formula; case; functional; remark; energy relative to AbBcA BcCaB stacking [meV per unit cell]; interlayer spacing between the facing atomic planes [Å]
bilayer of α-In2Se3-type Ga2Se3 (fourfold side down) in AbBcA AbBcA stacking; stacking written from the bottom layer up, anion sites capitalized; optB86b-vdW; "not checked against measurements; rough, as the gap is nearly or fully closed; sensitive to the choice of valence shells"; 85.55; 3.846